DFT results

crystal & space group & case & method & remark & result \\
\hline
aqueous cleavage of the B-O bond of [B(OH)F2-OSiH3]⁻ (a cluster model of borosilicate glass) by F⁻ & - & 3 further explicit waters, etchant at 1 mol/L, dissociative path & r²SCAN-D4/SMD//B3LYP-D4 & this method missed its lab check; continuum solvation is poor at so high a charge & complexation free energy at 25 °C (reactant complex minus separated reactants) 30.7 kJ mol⁻¹; Gibbs free energy of the intermediate (bond cleaved, nothing in its place) relative to the separated reactants at 25 °C 111.9 kJ mol⁻¹; Gibbs free energy change from the separated reactants to the product complex at 25 °C 32.9 kJ mol⁻¹ \\
gas-phase reaction Ge(OMe)4 + NH3 → Ge(NH2)(OMe)3 + MeOH & - & - & PBE0-D3(BJ) & not checked against measurements & molar enthalpy of reaction, Δ_rH_m, at 298 K 18.2 kJ mol⁻¹; entropy change of the reaction at 298 K and 1 bar 27 J/(mol K) \\
HfCp2Cl2 adsorbed on amorphous Si2N2O with 1.7 NH2, 3.4 OH and 3.4 NH per nm² & - & coverage 0.85 per nm², intact & rev-vdW-DF2//r²SCAN+rVV10 & not checked against measurements; one small patch, and a learned potential made the glass; the surface is metastable, as it has a lower form & ΔE_ads (negative means binding) -0.87 eV \\
(0001) surface of β-Si₃N₄ bearing 6.0 NH₂ and 6.0 NH per square nanometer & - & band of the antisymmetric deformation of SiH3 bonded to N (2 modes per cell) at the reacting site after the step N-H* + SiH3(NiPr2) → N-SiH3* + HNiPr2, 1.5 nm² cell & DFT (PBEsol) & such values missed their lab check in r2SCAN+rVV10; the product may have lower forms & harmonic freq. (intensity-weighted avg.) 903 1/cm \\
CH₂C(a) → CHC(a) + H(a) on the Mo(111) facet & - & - & harmonic transition-state theory on RPBE//rev-vdW-DF2 & - & 200 °C forward rate constant, log10(k/s⁻¹) 9.0; 300 °C forward rate constant, log10(k/s⁻¹) 9.7; 400 °C forward rate constant, log10(k/s⁻¹) 10.1; log10 of the site-normalized backward rate constant in s⁻¹ at unit coverages, 300 °C 4.0 \\
gas-phase abstraction reaction of TaCl₅ with SiCl₃ to give TaCl₄ and SiCl₄ & - & - & PW6B95-D3(BJ)//ωB97X-D3(BJ) & the same calculation in ωB97M-V missed its lab check on transition metals' reaction enthalpies; strong spin-orbit coupling is left out & H(products) − H(reactants) at 298 K -95.9 kJ mol⁻¹ \\
the reaction SiClCH3* → CH3* + SiCl* on Co/Si-terminated CoSi(100) & - & - & rev-vdW-DF2 & this method missed its lab check & forward activation barrier from the adsorbed reactant 1.06 eV \\
interstitial C solute at the (101) twin interface in NiSi with the MnP structure & - & 1.98 solute atoms per nm² & DFT (r2SCAN) & a lower structure may exist; the solute changed the boundary's structure & nearest-neighbor C-Si distance (shortest) 1.94 angstrom; nearest-neighbor C-Ni distance (shortest) 2.03 angstrom; Bader charge of the C solute -1.62 e; dilation normal to the GB plane relative to the clean GB 0.03 angstrom \\
cubic Al (aluminum) & Fm3̄m, no. 225 & step along [011] on the (100) surface, unreconstructed, one layer high, from the vicinal (7 -1 1) surface with terraces 9.9 Å wide & r²SCAN+rVV10 on rescaled PBEsol geometries & such dipoles came out smaller than the few measured ones & step dipole moment per repeat unit (positive when it reduces the work function) 0.049 D \\
pristine Cu(111) compared to a-SiO₂ with a surface OH density of 4.1 per nm² & - & initial uptake of trimethylaluminium with no inhibitor, precursor at 10 Pa & transition-state theory on optB88-vdW//r²SCAN+rVV10 (no better than guessing on published processes) & r2SCAN+rVV10 missed its lab check on sticking probabilities; first steps on ideal surfaces, not a film's selectivity; one patch of a glass that a learned potential made; the limits are for a further step that takes 1 s or no time; the slab has a lower form; this approach missed its lab check on selectivity; uptake on Cu(111) may be too high & lower limit of log10 r_uptake(Cu(111)) − log10 r_uptake(SiO₂) at 150 °C -8.7; lower limit of log10 r_uptake(Cu(111)) − log10 r_uptake(SiO₂) at 250 °C -7.9; lower limit of log10 r_uptake(Cu(111)) − log10 r_uptake(SiO₂) at 350 °C -7.4; upper limit of log10(R_Cu(111)/R_SiO₂) for uptake at 150 °C 0.0; upper limit of log10(R_Cu(111)/R_SiO₂) for uptake at 250 °C -0.2; upper limit of log10(R_Cu(111)/R_SiO₂) for uptake at 350 °C -0.5 \\
bulk ZnF2 & P42/mnm & etch reaction ZnF2(s) + PMe3(g) → ZnF2(PMe3)(g) & HSE06-D3(BJ)//r²SCAN+rVV10 & only r2SCAN+rVV10 has a lab check's verdict & overall reaction energy per removed atom 1.51 eV \\
solid Zr(C8H13O3)4 (C8H13O3 has SMILES CC([O-])=CC(=O)OC(C)(C)C) & - & molecular crystal, space group I41/a, 2 formula units per primitive cell & rev-vdW-DF2 & - & average Zr–O bond length 2.205 angstrom; smallest intermolecular O–H separation 2.56 angstrom; smallest intermolecular C–H separation 2.88 angstrom; shortest intermolecular H···H distance 2.31 angstrom \\
HI adsorbed on Si-terminated tetragonal MoSi2(112) & - & - & r²SCAN+rVV10//rev-vdW-DF2 & the same calculation in rev-vdW-DF2 missed its lab check on binding energies; some starts fell apart, so it may be short-lived & ΔG of adsorption at 200 °C and a pressure of 10 Pa, harmonic adsorbate model 0.71 eV; ΔG of adsorption at 300 °C and a pressure of 10 Pa, harmonic adsorbate model 0.91 eV; ΔG of adsorption at 400 °C and a pressure of 10 Pa, harmonic adsorbate model 1.12 eV \\
cubic Ni (nickel) & Fm3̄m, no. 225 & in shear on (111) along [11-2], other stresses relaxed & DFT (PBEsol) & - & elastic strain energy per atom at a shear strain of 1.4% 0.5 meV per atom; elastic strain energy per atom at a shear strain of 3.5% 3.1 meV per atom; elastic strain energy per atom at a shear strain of 7% 11.6 meV per atom; elastic strain energy per atom at a shear strain of 10.5% 23.4 meV per atom; elastic strain energy per atom at a shear strain of 12.2% 30.1 meV per atom; elastic strain energy per atom at a shear strain of 14% 37.1 meV per atom \\
α-cristobalite SiO2(101) with 4.9 single silanols per nm² & - & reaction O-H* + NbF5 → O-NbF4* + HF (first ligand exchange), 1.63 nm² cell & r²SCAN+rVV10 & charges from the smooth valence density & QTAIM charge on the reacting Nb atom at the transition state 3.10 e; QTAIM charge on the reacting F atom at the transition state -0.71 e \\
pristine Cu(111) compared to a-Ta₂O₅ with a surface OH density of 4.7 per nm² & - & initial uptake of HfCl4 after the inhibitor trimethoxy(propyl)silane (100 Pa; a layer with a one-molecule gap in each cell wherever it stays), precursor at 10 Pa & transition-state theory on rev-vdW-DF2//r²SCAN+rVV10 (no better than guessing on published processes) & this method missed its lab check on sticking probabilities; first steps on ideal surfaces, not a film's selectivity; one patch of a glass that a learned potential made; the limits are for a further step that takes 1 s or no time; the slab has a lower form; this approach missed its lab check on selectivity; uptake on Ta2O5 may be too high & lower limit of log10 r_uptake(Cu(111)) − log10 r_uptake(Ta₂O₅) at 150 °C -8.8; lower limit of log10 r_uptake(Cu(111)) − log10 r_uptake(Ta₂O₅) at 250 °C -10.2; upper limit of log10(R_Cu(111)/R_Ta₂O₅) for uptake at 150 °C 0.0; upper limit of log10(R_Cu(111)/R_Ta₂O₅) for uptake at 250 °C 0.0 \\
m-hafnium oxide & - & P_O, on the 4e site with 3 Hf + 1 O neighbours at a mean 2.19 Å & DD-RSH-CAM & a further charge may be stable; this method missed its lab check & upper limit of the stable charge-state range 5 e; lowest stable charge state q -1 e \\
a-InGaZnO (In:Ga:Zn = 1:1:4) & - & Ga atom (bonded to 4 O at 1.83 to 1.88 Å), defect-free, quenched sample 4 & LAK on r²SCAN geometries & such values missed their lab check; a learned potential made the glass & ⁷¹Ga NMR quadrupolar coupling parameter C_Q -15.7 MHz \\
Ni adatom on a free-standing 1H-NbS₂ monolayer containing a single top-layer S vacancy & - & at the transition state for passing through & rev-vdW-DF2 & - & Δz from the sheet mid-plane (positive upward) -0.32 angstrom; Bader charge of Ni 0.12 e; Hirshfeld magnetic moment of Ni 0.00 μ_B; net magnetic moment (spin) 0 μ_B; nearest-neighbor Ni–S distance 2.06 angstrom; nearest-neighbor Ni–Nb distance 2.51 angstrom \\
low-density amorphous InGaZnO₄ (5.24 g/cm³) & - & O atom (neighbours Ga at 1.90 Å (which has 4 O), Ga at 1.90 Å (5 O), Zn at 2.03 Å (5 O), Zn at 2.23 Å (4 O); 3.82 Å from the defect) at an O vacancy holding two H (charge 0; as two H on metals; the missing O was bonded to 2 In and 2 Zn; nearest metals In at 1.9 Å, In at 2.2 Å, Zn at 2.3 Å, Zn at 2.3 Å and Ga at 3.4 Å) & LAK on r²SCAN geometries & such values missed their lab check; a learned potential made the glass & ¹⁷O quadrupolar coupling constant C_Q 3.51 MHz; electric field gradient asymmetry parameter 0.65 \\
amorphous InGaO_x (In/Ga = 1/1) & - & O atom (neighbours Ga at 1.83 Å (which has 4 O), Ga at 1.83 Å (4 O), In at 2.11 Å (6 O)), defect-free, quenched sample 1, 1 eV broadening, energy scale calibrated to ZnO's measured peak & LAK with a full core hole on r²SCAN geometries & not checked against measurements; a learned potential made the glass & maximum cross-section σ_max of the 1st of 2 O K-edge absorption peaks 1.51 Mb; maximum cross-section σ_max of O K-edge absorption peak 2 of 2 0.75 Mb \\
Al₂SiO₅ in non-crystalline form & - & reaction Al-O + HF → Al-F + H-O of one molecule with one Al-O bond, at one 1.8 Å bond picked as typical, with the attacked Al bonded to 4 O, and the leaving O to 3 Al at angles of 123° and 127° to the bond, in the product & r²SCAN+rVV10 & a learned potential made the glass; other bonds change too; the molecule falls apart with no barrier; the attacked bond doesn't fully break & QTAIM charge of the attacked Al center 2.53 e; atoms-in-molecules (AIM) net charge of the leaving oxygen -1.56 e; Bader charge on the F atom of the molecule -0.90 e; q_Bader(transferred H) 0.66 e \\
t-phase (P42/nmc) Hf₀.₅Zr₀.₅O₂ with Al dopants on 6.25% of cation sites and both compensating (1.56%) and uncompensated (3.12%) vacancies on the O sublattice & - & stress-free, one quasi-random Hf15Zr15Al2O61 cell & DFT (PBEsol) & the same calculation in r2SCAN+rVV10 missed its lab check; the cell is held, and may deform if free; functionals disagree widely & ⟨ε^S⟩, static relative permittivity 79.3; smallest principal component of the clamped static dielectric tensor 20.2; second-largest principal static permittivity at constant strain 67.8; largest principal low-frequency dielectric constant, clamped (fixed strain) 150.0 \\
SiH₄ adsorbed on GaN(101̄0), with one F on each top Ga and one H on each top N & - & coverage 1.01 per nm², intact & ωB97M-V//r²SCAN+rVV10 & not checked against measurements & ΔE_ads (negative means binding) -0.35 eV \\
gaseous Co(CH2CHCH2)(CO)3 & - & 10 Pa in 100 Pa of N2 & unimolecular rate theory on PBE0-D3(BJ) & the same calculation in ωB97M-V missed its lab check on main-group rates & lg(k_upper / s⁻¹) at 100 °C, one-step unimolecular decomposition, sum over channels 2.8; lg(k_upper / s⁻¹) at 200 °C, one-step unimolecular decomposition, sum over channels 4.9; lg(k_upper / s⁻¹) at 300 °C, one-step unimolecular decomposition, sum over channels 5.8; lg(k_upper / s⁻¹) at 400 °C, one-step unimolecular decomposition, sum over channels 6.3 \\
amorphous GaZnO_x (Ga/Zn = 1/1) & - & Ga atom (bonded to 4 O; 2.84 Å from the defect) at interstitial H (charge -1; as a hydroxyl; nearest metals Ga at 2.4 Å, Zn at 2.4 Å, Ga at 2.7 Å, Ga at 2.8 Å and Ga at 2.8 Å) & HSE06 on r²SCAN geometries & such values missed their lab check; a learned potential made the glass; metals trap two of the electrons, and in HSE06 such forms are almost never as stable as charge +1; includes a lasting rearrangement of the glass; the sign means little, as η is near 1 & ⁷¹Ga NMR quadrupolar coupling parameter C_Q -10.1 MHz \\
gaseous ZnMe2(OMe2) & - & - & PBE0-D3(BJ) & - & dipole moment 2.81 D; E_HOMO -6.71 eV; theoretical ΔE_HOMO-LUMO 6.39 eV; zero-point correction 398.9 kJ mol⁻¹; standard molar entropy at 298 K 432 J/(mol K); harmonic frequency of the strongest IR band 704 1/cm \\
free-standing (111) slab of polar orthorhombic (Pca21) ZrO₂ with 4 cation layers & - & polar axis c, bare & r²SCAN+rVV10 & not checked against measurements & layer-resolved ECoN, cation layer 1 from the positive (P+) polar surface 5.4; layer-resolved ECoN, cation layer 2 from the positive (P+) polar surface 6.7; layer-resolved ECoN, cation layer 3 from the positive (P+) polar surface 6.6; layer-resolved ECoN, cation layer 4 from the positive (P+) polar surface 5.6 \\
cubic C (carbon) & Fd3̄m, no. 227 & Cuᵢ, charge +1, no free-carrier scattering & r²SCAN + T-matrix and Boltzmann transport & this method missed its lab check on dopants that give free carriers; may not be converged in the phonon mesh; rough, as a distortion around the defect is nearly unstable & critical defect concentration for a 10% drop in κL at 300 K 7.8e+17 per cm³; critical defect concentration for a 50% drop in κL at 300 K 1.1e+19 per cm³ \\
monoclinic tantalum trisulfide & - & r2SCAN structure, axes b < a < c & HSE06 + Boltzmann transport with a constant mean free path & not checked against measurements; without dispersion, so weakly bound layers or chains may lie too far apart & three-axis average of the transverse orbital MR at a field-mean free path product of 100 T nm 2.1 %; three-axis average of the transverse orbital MR at a field-mean free path product of 1000 T nm 140 %; orbital Δρ/ρ (B ∥ I, three-axis average, Bℓ = 100 T nm) 0.64 %; orbital Δρ/ρ (B ∥ I, three-axis average, Bℓ = 1000 T nm) 24 % \\
chlorine-doped SnO₂ (P42/mnm) with [Cl_O] = 8.6×10²⁰ cm⁻³ (1.56% of that sublattice) & - & periodic array of neutral dopants, at the undoped r2SCAN lattice, site symmetry mm2, no spin-orbit coupling & LAK on r²SCAN geometries & the same calculation in HSE06 missed its lab check; another form is close in energy, and other methods may prefer it & theoretical doping-induced band gap change between the host-like band edges 0.005 eV \\
the gas-phase dissociative ionization e⁻ + NHMe → CH2=NH⁺ + H + 2 e⁻ & - & parent molecule: methylaminyl radical & ωB97M-V//ωB97X-D3(BJ) & not checked against measurements & 0 K thermochemical threshold energy 11.14 eV \\